Relaxed structures from a DFT study of S on Si's site at the perfect screw dislocation in Si (Fd-3m)

They can include metastable forms and reference structures, such as a clean host or a free molecule. Learned potentials proposed many of the starting structures, and made any amorphous part.

The defect in the dipole's cell (SSi575), relaxed in r2SCAN:
576
Lattice="20.3435 -18.8596 1.9249 19.8426 18.8596 -1.9245 0 0 15.3992" pbc="T T T"
Si 28.894 9.827 -0.977
Si 26.658 9.093 -0.762
Si 13.279 8.972 -0.674
Si 24.429 5.984 -0.592
Si 13.279 6.615 -0.615
Si 24.41 13.004 -0.586
Si 17.766 5.876 -0.459
Si 19.986 6.678 -0.458
Si 19.974 9.034 -0.499
Si 15.501 9.774 -0.548
Si 22.198 9.831 -0.548
Si 15.495 12.133 -0.513
Si 22.189 12.192 -0.492
Si 17.717 12.93 -0.447
Si 17.799 3.522 -0.316
Si 17.694 15.286 -0.315
Si 19.908 16.096 -0.299
Si 19.85 18.45 -0.053
Si 15.742 0.368 -0.014
Si 22.344 0.427 -0.035
Si 39.061 0.383 0.002
Si 13.575 -0.446 0.06
Si 5.595 0.439 0.08
Si 28.818 0.593 0.067
Si 20.17 -2.744 0.281
Si 24.647 -3.484 0.435
Si 13.503 -2.805 0.367
Si 5.487 2.784 0.362
Si 34.541 3.481 0.361
Si 32.325 2.666 0.461
Si 11.318 -3.696 0.644
Si 26.847 -2.628 0.634
Si 7.718 3.511 0.616
Si 11.307 -6.014 0.713
Si 7.709 5.886 0.718
Si 30.033 6.696 0.811
Si 29.092 -6.584 0.94
Si 30.029 9.048 0.899
Si 29.119 -8.976 0.972
Si 9.055 -6.677 1.031
Si 9.913 9.033 0.998
Si 27.779 6.044 1.117
Si 9.92 6.664 1.066
Si 31.335 -5.879 1.211
Si 27.787 3.738 1.157
Si 12.152 9.773 1.205
Si 25.547 9.843 1.221
Si 31.304 -3.505 1.312
Si 25.543 12.208 1.289
Si 6.761 -2.666 1.374
Si 12.205 2.682 1.361
Si 25.561 2.953 1.398
Si 14.409 5.848 1.355
Si 16.633 6.646 1.441
Si 23.338 6.68 1.392
Si 16.623 9.002 1.392
Si 23.324 9.044 1.363
Si 18.846 9.802 1.427
Si 14.367 12.919 1.399
Si 4.542 -3.492 1.493
Si 33.547 -2.792 1.545
Si 14.428 3.49 1.5
Si 21.111 5.896 1.474
Si 18.835 12.158 1.471
Si 21.055 12.96 1.456
Si 10.288 -0.547 1.609
Si 25.545 0.645 1.556
Si 18.927 2.733 1.642
Si 21.142 3.539 1.613
Si 21.026 15.315 1.598
Si 33.46 -0.445 1.792
Si 2.196 0.413 1.902
Si 12.406 0.358 1.893
Si 19.009 0.385 1.921
Si 35.691 0.361 1.897
Si 16.796 -0.428 1.967
Si 23.451 -0.355 1.956
Si 6.676 -0.34 2.027
Si 19.159 -16.124 2.172
Si 21.37 -15.307 2.199
Si 21.305 -3.518 2.243
Si 16.831 -2.78 2.199
Si 35.654 2.706 2.246
Si 21.349 -12.951 2.335
Si 14.619 -3.582 2.297
Si 23.531 -2.711 2.317
Si 4.361 3.574 2.288
Si 14.667 -13.014 2.444
Si 16.889 -12.212 2.365
Si 23.566 -12.144 2.418
Si 16.879 -9.853 2.422
Si 19.101 -9.048 2.389
Si 19.095 -6.689 2.352
Si 14.632 -5.936 2.423
Si 21.316 -5.879 2.374
Si 23.563 -9.785 2.459
Si 10.152 -2.772 2.513
Si 28.953 0.7 2.513
Si 31.213 3.535 2.499
Si 12.42 -9.077 2.611
Si 25.782 -8.972 2.605
Si 12.418 -6.731 2.625
Si 25.781 -6.613 2.557
Si 8.813 2.87 2.663
Si 31.178 5.883 2.661
Si 27.961 -5.714 2.815
Si 27.881 -3.266 2.832
Si 8.71 0.563 2.935
Si 28.892 9.824 2.883
Si 7.932 -5.869 3.026
Si 28.977 2.948 2.983
Si 32.491 -6.734 3.127
S 26.949 0.108 3.108
Si 11.055 5.857 3.057
Si 26.67 6.697 3.122
Si 26.664 9.059 3.123
Si 7.944 -3.5 3.15
Si 11.06 3.489 3.192
Si 13.281 6.64 3.238
Si 13.27 9.004 3.176
Si 30.186 -2.738 3.261
Si 24.464 5.87 3.313
Si 19.971 9.025 3.348
Si 15.499 9.783 3.301
Si 22.195 9.823 3.299
Si 15.489 12.141 3.333
Si 24.406 12.993 3.253
Si 24.509 3.488 3.443
Si 17.759 5.867 3.387
Si 19.982 6.668 3.389
Si 22.187 12.183 3.353
Si 17.71 12.939 3.403
Si 34.694 -3.584 3.452
Si 36.912 -2.786 3.548
Si 3.392 -2.723 3.476
Si 15.568 2.699 3.481
Si 17.787 3.51 3.527
Si 17.686 15.295 3.534
Si 22.271 2.749 3.556
Si 19.9 16.103 3.556
Si 3.242 -0.382 3.816
Si 36.867 -0.431 3.771
Si 15.613 0.357 3.839
Si 32.458 0.371 3.826
Si 39.077 0.38 3.825
Si 19.831 18.454 3.82
Si 13.385 -0.456 3.94
Si 20.137 -0.409 3.87
Si 5.407 0.435 3.899
Si 22.343 0.4 3.859
Si 22.495 -16.096 4.098
Si 18.03 -15.347 4.128
Si 17.948 -3.568 4.139
Si 20.16 -2.76 4.13
Si 30.311 -0.505 4.077
Si 13.487 -2.801 4.215
Si 5.473 2.794 4.213
Si 34.519 3.489 4.232
Si 18.005 -12.991 4.27
Si 24.687 -12.931 4.345
Si 20.225 -12.185 4.269
Si 20.213 -9.829 4.317
Si 15.755 -6.719 4.336
Si 22.422 -6.67 4.329
Si 17.972 -5.922 4.269
Si 24.608 -3.526 4.336
Si 13.559 -12.218 4.416
Si 15.763 -9.073 4.363
Si 22.434 -9.026 4.369
Si 24.644 -5.878 4.443
Si 32.295 2.694 4.358
Si 26.908 -12.147 4.521
Si 13.547 -9.872 4.49
Si 26.906 -9.791 4.543
Si 11.255 -3.525 4.46
Si 7.658 3.686 4.503
Si 11.263 -5.901 4.551
Si 7.668 6.006 4.583
Si 29.119 -6.657 4.737
Si 30.01 6.622 4.658
Si 30.01 8.992 4.744
Si 29.128 -9.022 4.791
Si 26.689 -2.487 4.764
Si 9.921 9.036 4.845
Si 9.047 -6.672 4.892
Si 9.919 6.675 4.91
Si 31.378 -6.002 5.035
Si 27.795 5.808 4.985
Si 31.382 -3.681 5.105
Si 27.816 3.402 5.051
Si 12.152 9.784 5.079
Si 25.531 9.859 5.065
Si 25.529 12.216 5.14
Si 6.77 -2.699 5.195
Si 12.214 2.653 5.237
Si 14.407 5.835 5.2
Si 23.331 6.672 5.226
Si 16.622 9 5.238
Si 23.319 9.038 5.204
Si 4.548 -3.509 5.331
Si 25.665 2.411 5.268
Si 21.105 5.889 5.319
Si 16.631 6.64 5.289
Si 18.847 9.801 5.273
Si 18.838 12.159 5.316
Si 14.372 12.919 5.255
Si 21.061 12.963 5.301
Si 33.575 -2.804 5.38
Si 14.434 3.472 5.352
Si 21.036 15.321 5.442
Si 8.691 0.532 5.457
Si 18.916 2.73 5.484
Si 21.133 3.533 5.453
Si 6.572 -0.374 5.732
Si 33.634 -0.444 5.661
Si 25.777 -0.129 5.66
Si 18.985 0.378 5.737
Si 35.809 0.361 5.748
Si 23.448 -0.488 5.805
Si 16.789 -0.436 5.765
Si 2.195 0.411 5.8
Si 12.303 0.327 5.884
Si 19.164 -16.129 6.015
Si 21.375 -15.319 6.045
Si 16.82 -2.787 6.04
Si 14.608 -3.595 6.142
Si 21.221 -3.584 6.107
Si 35.674 2.702 6.088
Si 4.357 3.57 6.144
Si 21.35 -12.964 6.183
Si 16.88 -12.218 6.22
Si 19.086 -9.068 6.243
Si 19.068 -6.717 6.208
Si 21.282 -5.927 6.231
Si 23.418 -2.808 6.183
Si 14.659 -13.015 6.309
Si 23.568 -12.162 6.268
Si 16.868 -9.863 6.276
Si 23.557 -9.808 6.308
Si 14.624 -5.951 6.265
Si 12.399 -9.099 6.435
Si 12.4 -6.739 6.428
Si 25.773 -6.675 6.404
Si 8.822 2.755 6.369
Si 31.12 3.474 6.407
Si 25.784 -9.032 6.451
Si 27.975 -3.56 6.544
Si 10.16 -2.882 6.505
Si 31.132 5.842 6.529
Si 27.999 -5.909 6.626
Si 30.329 -0.573 6.638
Si 28.885 9.799 6.722
Si 10.268 -0.577 6.786
Si 7.914 -5.867 6.884
Si 30.228 -2.88 6.95
Si 11.039 5.852 6.901
Si 26.658 6.679 6.906
Si 26.655 9.039 6.933
Si 32.491 -6.72 7.015
Si 7.912 -3.501 7.029
Si 28.912 2.73 7.032
Si 11.029 3.483 7.015
Si 13.278 8.971 7.02
Si 24.47 5.804 7.093
Si 13.277 6.615 7.082
Si 15.499 9.775 7.149
Si 22.197 9.827 7.142
Si 24.408 13.004 7.11
Si 24.511 3.4 7.172
Si 17.764 5.874 7.237
Si 19.985 6.673 7.236
Si 19.972 9.031 7.197
Si 15.495 12.133 7.182
Si 22.187 12.19 7.202
Si 34.698 -3.587 7.301
Si 3.41 -2.724 7.317
Si 15.582 2.707 7.338
Si 17.716 12.932 7.25
Si 36.911 -2.784 7.406
Si 22.261 2.721 7.379
Si 17.795 3.519 7.377
Si 17.695 15.287 7.38
Si 19.907 16.101 7.399
Si 32.377 0.323 7.538
Si 19.849 18.454 7.642
Si 3.371 -0.38 7.674
Si 20.078 -0.423 7.699
Si 36.866 -0.433 7.66
Si 15.738 0.365 7.678
Si 22.291 0.374 7.655
Si 39.058 0.384 7.695
Si 26.672 -0.479 7.807
Si 13.571 -0.449 7.756
Si 5.596 0.439 7.78
Si 22.489 -16.095 7.959
Si 18.041 -15.343 7.974
Si 17.917 -3.574 7.996
Si 20.123 -2.77 7.988
Si 28.766 0.517 7.981
Si 18.011 -12.989 8.118
Si 20.228 -12.186 8.116
Si 17.951 -5.93 8.122
Si 13.498 -2.809 8.066
Si 5.487 2.783 8.062
Si 34.527 3.469 8.07
Si 24.688 -12.935 8.205
Si 20.215 -9.833 8.166
Si 15.743 -9.087 8.215
Si 22.436 -9.034 8.219
Si 15.733 -6.73 8.19
Si 22.422 -6.681 8.178
Si 24.631 -3.538 8.155
Si 32.308 2.647 8.182
Si 13.521 -12.235 8.272
Si 13.517 -9.871 8.34
Si 24.646 -5.889 8.287
Si 11.314 -3.705 8.343
Si 7.719 3.507 8.318
Si 26.903 -12.136 8.422
Si 26.905 -9.788 8.425
Si 11.3 -6.025 8.414
Si 26.872 -2.768 8.397
Si 7.71 5.882 8.421
Si 30.013 6.665 8.519
Si 29.142 -6.693 8.602
Si 30.018 9.024 8.601
Si 29.143 -9.05 8.657
Si 9.049 -6.698 8.73
Si 9.923 9.013 8.708
Si 27.763 5.989 8.831
Si 9.925 6.651 8.773
Si 31.354 -5.902 8.901
Si 27.749 3.669 8.893
Si 12.158 9.763 8.906
Si 25.546 9.833 8.903
Si 31.348 -3.526 8.982
Si 23.346 6.643 9.035
Si 23.329 9.018 9.029
Si 25.542 12.201 8.979
Si 6.76 -2.666 9.074
Si 12.203 2.687 9.063
Si 14.407 5.849 9.054
Si 16.631 6.646 9.138
Si 16.62 9.004 9.091
Si 18.843 9.802 9.122
Si 14.375 12.914 9.099
Si 21.05 12.964 9.149
Si 4.54 -3.492 9.191
Si 33.579 -2.802 9.231
Si 25.57 2.76 9.181
Si 14.427 3.49 9.198
Si 21.113 5.882 9.159
Si 18.831 12.159 9.17
Si 10.289 -0.548 9.308
Si 18.922 2.727 9.332
Si 21.141 3.525 9.289
Si 21.022 15.318 9.296
Si 33.48 -0.455 9.479
Si 23.331 -0.406 9.645
Si 2.196 0.414 9.6
Si 12.408 0.36 9.593
Si 18.985 0.378 9.613
Si 25.489 0.417 9.562
Si 35.704 0.36 9.589
Si 16.778 -0.433 9.665
Si 6.676 -0.34 9.728
Si 19.159 -16.125 9.87
Si 21.37 -15.31 9.899
Si 21.264 -3.551 9.939
Si 16.816 -2.785 9.905
Si 35.662 2.703 9.943
Si 21.346 -12.955 10.036
Si 14.607 -3.589 10.001
Si 23.477 -2.743 10.002
Si 4.362 3.573 9.989
Si 14.656 -13.028 10.148
Si 16.879 -12.223 10.066
Si 23.564 -12.155 10.119
Si 16.869 -9.865 10.123
Si 19.09 -9.062 10.09
Si 19.078 -6.706 10.053
Si 14.623 -5.944 10.125
Si 21.295 -5.904 10.075
Si 23.561 -9.799 10.16
Si 10.152 -2.774 10.211
Si 31.159 3.486 10.22
Si 12.409 -9.092 10.312
Si 25.78 -8.996 10.307
Si 12.409 -6.743 10.327
Si 25.784 -6.644 10.257
Si 28.045 -3.539 10.395
Si 8.815 2.869 10.365
Si 31.155 5.85 10.368
Si 28.025 -5.896 10.472
Si 28.815 0.556 10.492
Si 8.711 0.562 10.636
Si 28.891 9.831 10.579
Si 7.931 -5.874 10.721
Si 28.912 2.867 10.732
Si 32.503 -6.745 10.825
Si 7.943 -3.503 10.847
Si 11.054 5.862 10.77
Si 26.658 6.724 10.808
Si 26.66 9.078 10.813
Si 30.261 -2.792 10.938
Si 11.061 3.492 10.899
Si 13.282 6.64 10.942
Si 13.27 9.004 10.883
Si 24.406 12.993 10.944
Si 24.44 5.926 10.986
Si 19.971 9.025 11.04
Si 15.499 9.783 11.004
Si 22.195 9.822 10.969
Si 15.487 12.14 11.04
Si 22.186 12.182 11.037
Si 24.453 3.573 11.094
Si 17.759 5.867 11.082
Si 19.983 6.667 11.076
Si 17.709 12.938 11.106
Si 34.706 -3.59 11.15
Si 36.92 -2.787 11.247
Si 3.389 -2.721 11.174
Si 15.568 2.701 11.179
Si 22.245 2.762 11.246
Si 17.787 3.51 11.22
Si 17.682 15.295 11.241
Si 19.898 16.101 11.259
Si 26.785 -0.357 11.391
Si 3.24 -0.38 11.515
Si 36.878 -0.433 11.466
Si 15.614 0.36 11.544
Si 22.282 0.414 11.542
Si 32.52 0.361 11.521
Si 39.085 0.382 11.523
Si 19.83 18.453 11.522
Si 13.386 -0.454 11.642
Si 20.096 -0.406 11.571
Si 5.406 0.436 11.599
Si 22.496 -16.096 11.798
Si 18.036 -15.346 11.827
Si 17.944 -3.569 11.843
Si 20.155 -2.756 11.83
Si 30.411 -0.56 11.788
Si 13.486 -2.799 11.919
Si 5.474 2.795 11.915
Si 34.531 3.493 11.927
Si 18.008 -12.989 11.97
Si 24.687 -12.933 12.047
Si 20.228 -12.181 11.969
Si 20.218 -9.823 12.017
Si 15.75 -6.725 12.037
Si 22.434 -6.66 12.024
Si 17.967 -5.924 11.97
Si 24.636 -3.492 11.987
Si 32.313 2.687 12.048
Si 13.541 -12.24 12.118
Si 15.755 -9.082 12.063
Si 22.44 -9.019 12.068
Si 24.657 -5.854 12.133
Si 26.853 -2.663 12.142
Si 26.909 -12.152 12.225
Si 13.537 -9.886 12.191
Si 26.908 -9.797 12.249
Si 11.255 -3.522 12.16
Si 7.659 3.687 12.205
Si 11.263 -5.897 12.25
Si 7.669 6.007 12.287
Si 30.026 6.667 12.355
Si 30.022 9.027 12.443
Si 29.136 -9.045 12.507
Si 29.142 -6.689 12.459
Si 9.048 -6.666 12.589
Si 9.915 6.688 12.626
Si 9.912 9.055 12.575
Si 31.397 -6.023 12.741
Si 27.807 3.553 12.748
Si 27.804 5.917 12.683
Si 31.409 -3.705 12.815
Si 12.151 9.785 12.789
Si 25.529 9.879 12.758
Si 25.528 12.23 12.836
Si 6.77 -2.698 12.891
Si 12.217 2.655 12.94
Si 14.41 5.837 12.902
Si 23.304 6.734 12.901
Si 16.626 9 12.94
Si 23.307 9.081 12.89
Si 4.548 -3.509 13.026
Si 25.584 2.808 13.016
Si 21.097 5.907 13.016
Si 16.636 6.64 12.989
Si 18.851 9.799 12.971
Si 18.84 12.157 13.016
Si 14.368 12.919 12.965
Si 21.065 12.955 12.997
Si 33.593 -2.809 13.083
Si 14.438 3.474 13.053
Si 21.12 3.552 13.148
Si 21.038 15.316 13.141
Si 8.691 0.532 13.158
Si 18.91 2.738 13.183
Si 25.685 0.463 13.278
Si 6.571 -0.374 13.431
Si 33.677 -0.447 13.363
Si 16.793 -0.429 13.476
Si 23.47 -0.368 13.462
Si 2.195 0.412 13.501
Si 18.988 0.389 13.452
Si 35.841 0.364 13.45
Si 12.305 0.329 13.587
Si 19.17 -16.127 13.714
Si 21.38 -15.315 13.744
Si 16.828 -2.779 13.744
Si 14.616 -3.587 13.844
Si 21.289 -3.526 13.789
Si 23.504 -2.708 13.849
Si 35.687 2.705 13.783
Si 4.358 3.575 13.845
Si 21.355 -12.958 13.883
Si 16.888 -12.208 13.918
Si 19.1 -9.047 13.941
Si 19.092 -6.69 13.905
Si 21.312 -5.883 13.924
Si 14.667 -13.009 14.007
Si 23.573 -12.153 13.968
Si 16.879 -9.85 13.974
Si 23.564 -9.796 14.007
Si 14.631 -5.942 13.965
Si 12.41 -9.081 14.133
Si 25.789 -9.011 14.149
Si 12.408 -6.724 14.127
Si 25.783 -6.648 14.097
Si 8.823 2.755 14.07
Si 31.152 3.51 14.08
Si 27.99 -3.478 14.204
Si 10.161 -2.878 14.205
Si 31.151 5.875 14.219
Si 28 -5.847 14.305
Si 30.405 -0.58 14.267
Si 10.269 -0.574 14.486
Si 7.915 -5.859 14.581
Si 30.248 -2.871 14.647
Si 11.04 5.852 14.604
Si 26.656 6.752 14.611
Si 32.486 -6.72 14.734
Si 7.914 -3.495 14.727
Si 28.934 2.823 14.665
Si 11.03 3.483 14.717
Si 24.428 3.652 14.893
Si 34.686 -3.586 15.018
Si 3.412 -2.726 15.016
Si 15.586 2.709 15.041
Si 36.904 -2.785 15.115
Si 22.248 2.778 15.088
Si 32.409 0.335 15.227
Si 26.703 -0.356 15.257
Si 3.37 -0.381 15.374
Si 20.122 -0.393 15.409
Si 36.869 -0.433 15.372
Si 22.49 -16.093 15.66
Si 18.051 -15.336 15.671
Si 17.953 -3.555 15.691
Si 18.019 -12.981 15.816
Si 20.235 -12.175 15.815
Si 17.97 -5.912 15.819
Si 24.69 -12.927 15.905
Si 20.225 -9.818 15.864
Si 15.757 -9.071 15.913
Si 22.445 -9.012 15.916
Si 15.75 -6.714 15.887
Si 22.44 -6.653 15.873
Si 13.538 -12.214 15.968
Si 13.53 -9.851 16.037
Si 24.661 -5.846 15.978
Si 26.904 -12.123 16.122
Si 26.903 -9.77 16.125
